Computed values

r²SCAN + Landauer transport predicts that O solute at an asymmetric (10 -6 -4 1)/(8 -6 -2 -9) boundary (θ = 70°) in HCP Ru (most stable arrangement found, 1.99 solute atoms per nm²) (remark: this method missed its lab check on pure metals' clean boundaries; the solute changed the boundary's structure) has a specific resistance added to the clean boundary's of 0.032 fΩ m², a specific resistance of 0.791 fΩ m², a mean electron reflection probability (incident from the (10 -6 -4 1) grain) of 52.7 %, a mean electron reflection probability (incident from the (8 -6 -2 -9) grain) of 58.4 % and a Landauer conductance per area of 0.7017 ×10¹⁵ S/m². LAK + Landauer transport predicts that the carbon-containing Σ75 asymmetric boundary (3 -4 0)/(2 -11 10) (52.2° misorientation) in RuAl (CsCl type) (most stable arrangement found, 4.5 solute atoms per nm²) (remark: the same calculation in r2SCAN missed its lab check on pure metals' clean boundaries; the solute changed the boundary's structure; a lower structure may exist) has a specific resistance added to the clean boundary's of 0.61 fΩ m², a specific resistance of 2.03 fΩ m², a mean electron reflection probability (incident from the (3 -4 0) grain) of 73.2 %, a mean electron reflection probability (incident from the (2 -11 10) grain) of 73.4 % and a Landauer conductance per area of 0.3619 ×10¹⁵ S/m². PBEsol + Landauer transport predicts that F at the [1-10]-tilt Σ11 (113) symmetric grain boundary in fcc Cu (substituted for Cu, areal solute concentration 1.18 atoms/nm²) (remark: the same calculation in r2SCAN missed its lab check on pure metals' clean boundaries; may not be converged) has a specific resistance added to the clean boundary's of 0.103 fΩ m², a specific resistance of 0.168 fΩ m², a mean electron reflection probability of 16.0 % and a Landauer conductance per area of 0.9543 ×10¹⁵ S/m². PBEsol + Landauer transport gives B at the Σ9 (221)[1-10] symmetric tilt grain boundary in fcc Ir (interstitial, 4.51 solute atoms per nm²) (remark: the same calculation in r2SCAN missed its lab check on pure metals' clean boundaries; may not be converged) a specific resistance added to the clean boundary's of 0.036 fΩ m², a specific resistance of 0.646 fΩ m², a mean electron reflection probability of 56.1 % and a Landauer conductance per area of 0.8675 ×10¹⁵ S/m². LAK + Landauer transport gives Cl at the asymmetric 104° grain boundary (2 -3 5)/(-1 0 -1) in MnP-type NiSi (most stable arrangement found, 3.16 solute atoms per nm²) (remark: the same calculation in r2SCAN missed its lab check on pure metals' clean boundaries; the solute changed the boundary's structure; a lower structure may exist; may not be converged) a specific resistance added to the clean boundary's of 0.42 fΩ m², a specific resistance of 2.43 fΩ m², a mean electron reflection probability (incident from the (2 -3 5) grain) of 57.7 %, a mean electron reflection probability (incident from the (-1 0 -1) grain) of 60.6 % and a Landauer conductance per area of 0.2432 ×10¹⁵ S/m². LAK + Landauer transport gives the Si impurity in a Σ13 [001](510) symmetric tilt boundary of BCC Mo (interstitial occupancy, solute areal density of 1.32×10¹⁴ cm⁻²) (remark: the same calculation in r2SCAN missed its lab check on pure metals' clean boundaries; may not be converged) a specific resistance added to the clean boundary's of 0.030 fΩ m², a specific resistance of 0.655 fΩ m², a mean electron reflection probability of 43.9 % and a Landauer conductance per area of 0.6694 ×10¹⁵ S/m². LAK + Landauer transport predicts that the F impurity in a Σ5(001) twist boundary of FCC Rh (substituted for Rh, areal solute concentration 1.38 atoms/nm²) (remark: the same calculation in r2SCAN missed its lab check on pure metals' clean boundaries; may not be converged) has a specific resistance added to the clean boundary's of 0.040 fΩ m², a specific resistance of 0.415 fΩ m², a mean electron reflection probability of 49.9 % and a Landauer conductance per area of 1.203 ×10¹⁵ S/m². PBEsol + Landauer transport predicts that Co substituting for Si at the asymmetric 61.9° grain boundary (1 -5 5)/(-7 -1 1) (Σ17) in fluorite CoSi2 (energetically preferred among the arrangements tried, N$_{antisite}$/A = 7.93 nm⁻²) (remark: the same calculation in r2SCAN missed its lab check on pure metals' clean boundaries; includes any change in the boundary's own structure; a lower structure may exist; without spin, though a magnetic state lies lower; may not be converged) has a specific resistance added to the clean boundary's of 0.48 fΩ m². r²SCAN + Landauer transport gives Σ3 (111)[1-10] symmetric tilt grain boundary of CsCl-structured NiAl with substitutional Mn on Ni sites (number of solute atoms per unit GB area = 7.04 nm⁻²) (remark: this method missed its lab check on pure metals' clean boundaries; what a magnetic solute adds depends strongly on the functional; may not be converged) a specific resistance added to the clean boundary's of 0.752 fΩ m², a specific resistance of 1.45 fΩ m², a mean electron reflection probability of 61.1 % and a Landauer conductance per area of 0.4207 ×10¹⁵ S/m². r²SCAN + Landauer transport gives θ-CuAl$_{2}$ symmetric tilt grain boundary (101)[010] with substitutional Ta on Al sites (number of solute atoms per unit GB area = 4.34 nm⁻²) (remark: this method missed its lab check on pure metals' clean boundaries; a lower structure of the clean boundary exists; may not be converged) a specific resistance added to the clean boundary's of 0.75 fΩ m², a specific resistance of 1.42 fΩ m², a mean electron reflection probability of 58.1 % and a Landauer conductance per area of 0.4094 ×10¹⁵ S/m². LAK + Landauer transport gives interstitial O at the Σ11 (113)[1-10] symmetric tilt grain boundary in L12 Al3Sc (1.81 solute atoms per nm²) (remark: the same calculation in r2SCAN missed its lab check on pure metals' clean boundaries; may not be converged) a specific resistance added to the clean boundary's of 0 fΩ m², a specific resistance of 1.78 fΩ m², a mean electron reflection probability of 50.3 % and a Landauer conductance per area of 0.2832 ×10¹⁵ S/m². r²SCAN + Landauer transport predicts that Ni at the Σ3 (111)[1-10] symmetric tilt grain boundary in bcc W (interstitial, 1.44 solute atoms per nm²) (remark: this method missed its lab check on pure metals' clean boundaries; may not be converged) has a specific resistance added to the clean boundary's of -0.24 fΩ m², a specific resistance of 1.23 fΩ m², a mean electron reflection probability of 51.1 % and a Landauer conductance per area of 0.4143 ×10¹⁵ S/m². LAK + Landauer transport predicts that H at the Σ11 (113)[1-10] symmetric tilt grain boundary in fcc Al (interstitial, 7.56 solute atoms per nm²) (remark: the same calculation in r2SCAN missed its lab check on pure metals' clean boundaries; may not be converged) has a specific resistance added to the clean boundary's of 0.094 fΩ m², a specific resistance of 0.455 fΩ m², a mean electron reflection probability of 39.1 % and a Landauer conductance per area of 0.8596 ×10¹⁵ S/m².